Within DFT (r2SCAN), CuAsTe (Pbcn) (at the lattice parameters of CuAsSe) is found to have a theoretical bandgap of 0.00 eV.

Mo$_{2}$O$_{2}$ICl$_{7}$ (P1) ((100)-plane biaxial strain: +1.5%, cell clamped out of plane) was studied in TPSSh, where its theoretical bandgap equals 1.22 eV.

Within sX-LDA, Li$_{2}$Ge$_{2}$Se$_{3}$ (C2/m) is found to have a theoretical bandgap of 0.95 eV.

Within DFT (r2SCAN), Ni2Co3RuSi4 (C2/m) is found to have a theoretical bandgap of 0.00 eV.